Calculated properties

Compound, Space group, System, Theory, Remark, Result
Rb2PdF4, P4/mmm, at 300 K, r2SCAN, -, cubic anharmonic force as a percentage of the harmonic force at classical thermal displacements 25; percent of heat-carrying phonon scattering due to four-phonon processes 19; wave-like tunneling share of κL in percent 14
Cs₃(B₁₂H₁₂)Br, "R3̄m, No. 166", -, r2SCAN, without LO-TO splitting, highest Γ-point phonon frequency 2597 cm-1
CaTa2O6, P-31m, -, r2SCAN, has imaginary modes, most imaginary phonon frequency -30 cm-1; highest lattice vibrational frequency 761 cm-1
Cu₃TaTeSe₂S, "Cm, No. 8", valence-band holes, r2SCAN with spin–orbit coupling, -, maximum PF/τ at room temperature with a Seebeck coefficient of at least 100 μV/K in magnitude 3.7 ×10¹⁰ W/(m K² s)
SnP₂O₇, "P1̄, No. 2", -, r2SCAN, -, energy above the convex hull 0.0 meV per atom; cohesion energy 5.23 eV per atom; D_calc 3.58 g/cc; formation energy per atom including spin-orbit coupling -2.235 eV per atom
CuScS2, P3m1, at 600 K, r2SCAN, -, cubic anharmonic force as a percentage of the harmonic force at classical thermal displacements 30; percent of heat-carrying phonon scattering due to four-phonon processes 20; wave-like tunneling share of κL in percent 12
SrCaSn₂O₆, "Pmn2₁, No. 31", calculated at 600 K, r2SCAN, -, upper cut-off frequency enclosing 50% of the integrated spectral thermal conductivity κ(ω) 68 cm-1; upper cut-off frequency enclosing 90% of the integrated spectral thermal conductivity κ(ω) 383 cm-1
Cs2S2O8, P21/c, electrons, r2SCAN with spin–orbit coupling, "The electrons are so heavy that they may hop rather than move in bands, which the calculation assumes", thermoelectric power (TEP) at 600 K with doping of 1e+18 per cubic centimetre -782 μV K⁻¹; thermoelectric power (TEP) at 600 K with doping of 1e+19 per cubic centimetre -583 μV K⁻¹; thermoelectric power (TEP) at 600 K with doping of 1e+20 per cubic centimetre -384 μV K⁻¹; thermoelectric power (TEP) at 600 K with doping of 1e+21 per cubic centimetre -177 μV K⁻¹
AgPS, "Pnma, No. 62", -, r2SCAN, -, formation energy per atom -0.16 eV per atom
BaAu₂SnS₄, "C222₁, No. 20", conduction electrons, r2SCAN with spin–orbit coupling, "The undoped crystal's own electrons and holes change the coefficient by 10 μV/K or more up to 10¹⁸ per cm³ at 900 K, and the second set's often at heavier doping and lower temperature too. Those values hang on the gap, and on giving electrons and holes the same relaxation time. r2SCAN usually makes a gap too narrow. HSE06 gives these bands a gap of 1.40 eV", thermoelectric power (TEP) at 600 K with doping of 1e+18 per cubic centimetre -470 μV K⁻¹; thermoelectric power (TEP) at 600 K with doping of 1e+19 per cubic centimetre -276 μV K⁻¹; thermoelectric power (TEP) at 600 K with doping of 1e+20 per cubic centimetre -113 μV K⁻¹; thermoelectric power (TEP) at 600 K with doping of 1e+21 per cubic centimetre -39 μV K⁻¹
ZnInAsTe, "R3m, No. 160", -, HSE06 with spin–orbit coupling, -, intrinsic a-axis conductivity normalised by the relaxation time τ at 600 K 0.0013 ×10¹⁸ per Ω m s; intrinsic a-axis conductivity normalised by the relaxation time τ at 900 K 0.032 ×10¹⁸ per Ω m s; undoped electrical conductivity over relaxation time along the c axis at 600 K 0.00099 ×10¹⁸ per Ω m s; undoped electrical conductivity over relaxation time along the c axis at 900 K 0.024 ×10¹⁸ per Ω m s
SrBi2O6, P63/mcm, at 300 K, r2SCAN, -, "κL 5.8 W/mK; lattice contribution to thermal conductivity in the isotopically pure limit 5.8 W/mK; lattice thermal conductivity κL for 100 nm grains 3.6 W/mK; lattice thermal diffusivity (D_lat) 2.8 mm²/s; CV 2.05 MJ/(m³ K); anharmonic linewidth/frequency (heat-capacity-weighted, %) 1.4"